Computed values

Crystal & System & Functional & Remark & Shortest bond length N-N [Å] & Longest bond length N-N [Å] & Bond length N-Hf (to the surface) [Å] & Height above the adsorbate-free surface's top heavy atom [Å] \\
\hline
clean m-HfO$_2$($\bar{1}$11) & N atom (bonded to 2 N, and to Hf of the surface) of intact adsorbed benzotriazole, coverage 0.76 per nm² & r2SCAN+rVV10 & at best metastable, as a reacted form is lower & 1.31 & 1.32 & 2.53 & 0.9 \\